Computed values

formula	symmetry	system	theory	remark	result
WMo7	P4/mmm	neutral Mo vacancy (site 1 of 4), 32-atom cell, W-rich	HSE06	doubtful: it includes the strain energy of another functional's geometry	defect formation enthalpy ΔHf 3.77 eV
Ti3Sn	Cmcm	(110) surface, 10.0 Å film	r2SCAN	-	E_vac − EF 4.59 eV
BiTe2	C2/m	two-dimensional structure, 3 layers	rVV10	-	cleavage energy 0.51 J/m2
Cu3Sn2Bi	P6_3/mmc	substitutional germanium on the tin site, 1 in 12	HSE06	-	DOS near EF (about ±0.4 eV) 0.349 states/eV per atom
Cs2NiP2S6	P2_1/c	-	r2SCAN+rVV10	-	maximum local spin moment 1.464 Bohr magnetons
SrAg2InGa	Imm2	(010) facet, 4.5 Å film	r2SCAN+SOC	doubtful: it includes the strain energy of another functional's geometry	surface energy γ 0.81 J/m2
Cu3AsS4	P-43m	substitutional antimony on the arsenic site, 1 in 4	HSE06	doubtful: it includes the strain energy of another functional's geometry	ΔE_sub -0.31 eV
CsRb2Au3As2	R-3m	substitutional silver on the gold site, 1 in 12	HSE06	doubtful: it includes the strain energy of another functional's geometry	ΔE_sub 0.31 eV